β-AuTi3 in Pm-3n, #223 | WC | electronic density of states near the Fermi level (within about 0.4 eV) 1.114 states/eV per atom
TiTaSi in P31m | DFT-LDA | electronic density of states near the Fermi level (within about 0.4 eV) 0.788 states/eV per atom
FeCoSn4 in I422, neutral Sn vacancy, 24-atom cell | DFT (PBEsol) | electronic density of states near the Fermi level (within about 0.4 eV) 0.824 states/eV per atom | electron spin polarization in an energy window around E_F -36.49 % | maximum site-projected spin moment 1.744 Bohr magnetons
delta′-NNb in P63/mmc, #194 | DFT (r2SCAN) | electronic density of states near the Fermi level (within about 0.4 eV) 0.193 states/eV per atom
Ge4Ni5Pd3 in Pm, #6, neutral Ni-site vacancy (V(Ni)) (next to 5 Ge, 4 Ni and 4 Pd), 24-atom host supercell | DFT (PBEsol) | electronic density of states near the Fermi level (within about 0.4 eV) 0.511 states/eV per atom
AuCu4Pd2 in Cmcm, #63 | DFT-LDA | electronic density of states near the Fermi level (within about 0.4 eV) 0.323 states/eV per atom
HfInZr6 in P-6m2, #187, neutral In interstitial (In(i)), 24-atom host supercell | hybrid DFT (HSE06) | electronic density of states near the Fermi level (within about 0.4 eV) 0.709 states/eV per atom
CoCuP2Sr2 in P-6m2, #187, neutral P-site vacancy (V(P)) (next to 3 Cu), 24-atom host supercell | HSE12s (remark: doubtful: the run may have ended in a false, metastable or unconverged electronic or spin state) | electronic density of states near the Fermi level (within about 0.4 eV) 0.307 states/eV per atom | electron spin polarization in an energy window around E_F -26.83 % | net spin magnetisation per cell 7.371 Bohr magnetons | maximum site-projected spin moment 2.163 Bohr magnetons
MoNbS8W2 in Pmm2, #25, neutral W-site vacancy (V(W)) (site 1 of 2), 24-atom host supercell | r²SCAN+D3(BJ) | electronic density of states near the Fermi level (within about 0.4 eV) 0.522 states/eV per atom
AlIrW6 in Pm-3, #200, Hg-on-Al substitution (Hg(Al)), 1 out of 4 | rMGGAC | electronic density of states near the Fermi level (within about 0.4 eV) 0.721 states/eV per atom
Bi3CoLa9Ni2 in P-3m1, #164 | DFT (PBEsol) | electronic density of states near the Fermi level (within about 0.4 eV) 1.074 states/eV per atom
Nb4Si5Ta2 in C2/c, #15, neutral Nb on the Ta site (Nb(Ta)), 44-atom host supercell | hybrid DFT (HSE06) | electronic density of states near the Fermi level (within about 0.4 eV) 0.393 states/eV per atom
C3MoY3 in Cmcm, #63 | DFT (PBEsol) | electronic density of states near the Fermi level (within about 0.4 eV) 0.427 states/eV per atom
Au3In2Sb in C2/m, #12 | r²SCAN+SOC (remark: doubtful) | electronic density of states near the Fermi level (within about 0.4 eV) 0.370 states/eV per atom
Ag15InSn4 in P4/mmm, neutral Sn-on-Ag antisite (site 1 of 6), 40-atom cell | DFT (r2SCAN) | electronic density of states near the Fermi level (within about 0.4 eV) 0.300 states/eV per atom
SeZr in Cmcm, #63 | hybrid DFT (HSE06) | electronic density of states near the Fermi level (within about 0.4 eV) 0.297 states/eV per atom | polycrystalline shear modulus in the Voigt-Reuss-Hill approximation 78.99 GPa | Hill Young's modulus E_H 197.1 GPa | ν (Hill average) 0.248 | v_L (polycrystal) 5.711 km s⁻¹ | v_t (polycrystal) 3.308 km s⁻¹